Formula	Case	Functional	Remark	Result
α-SiO2(0001) (quartz) with 9.7 geminal Si–OH groups per nm²	C atom (bonded to 3 H and In; one of 3 alike) of intact adsorbed InMe3, surface coverage 0.70 nm⁻²	r2SCAN ΔSCF on r2SCAN+rVV10 geometries	not checked against measurements	C 1s BE shift relative to C coordinated to 3 H and one In in trimethylindium (TMI) vapor -0.73 eV; initial-state part of the C 1s shift (relative to C bonded to 3 H and In in gaseous InMe3) 0.02 eV; final-state (screening) part of the C 1s shift (relative to C bonded to 3 H and In in gaseous InMe3) -0.75 eV
bare (0001)-oriented ruthenium surface	C atom (bonded to H and 2 C; one of 3 alike) of intact adsorbed benzene, surface coverage 0.99 nm⁻²	r2SCAN ΔSCF on r2SCAN+rVV10 geometries	not checked against measurements	core-level C 1s binding-energy shift (relative to C bonded to H and 2 C in gaseous C6H6, after adding the adsorbate-free surface's work function) -0.75 eV; initial-state part of the C 1s shift (relative to C bonded to H and 2 C in gaseous C6H6, after adding the adsorbate-free surface's work function) 2.39 eV; final-state (screening) part of the C 1s shift (relative to C bonded to H and 2 C in gaseous C6H6, after adding the adsorbate-free surface's work function) -3.14 eV